Compound & Symmetry & Functional & Result \\
\hline
Zn$_{2}$CdMgS$_{4}$ & I$\bar{4}$2m & Boltzmann equation in r²SCAN+rVV10 & share of the lattice thermal conductivity that is tunnelling between modes at 300 K by the Boltzmann equation in r2SCAN 1.09 %; ratio of the best direction's lattice thermal conductivity to the worst's at 300 K by the Boltzmann equation in r2SCAN 1.17; lattice thermal conductivity in its worst direction at 300 K by the Boltzmann equation in r2SCAN 9.64 W/(m K); mean width of the phonons, as a share of their frequency, at 300 K by the Boltzmann equation in r2SCAN 1.31 %; mean lattice thermal conductivity in r2SCAN with dispersion forces at 300 K 10.74 W/(m K) \\
In$_{4}$CuAg$_{3}$Te$_{8}$ & P$\bar{4}$ & Boltzmann equation in r²SCAN+rVV10 & share of the lattice thermal conductivity that is tunnelling between modes at 300 K by the Boltzmann equation in r2SCAN 7.42 %; ratio of the best direction's lattice thermal conductivity to the worst's at 300 K by the Boltzmann equation in r2SCAN 1.18; lattice thermal conductivity in its worst direction at 300 K by the Boltzmann equation in r2SCAN 1.49 W/(m K); mean width of the phonons, as a share of their frequency, at 300 K by the Boltzmann equation in r2SCAN 3.65 %; mean lattice thermal conductivity at 300 K by the Boltzmann equation in r2SCAN 1.66 W/(m K) \\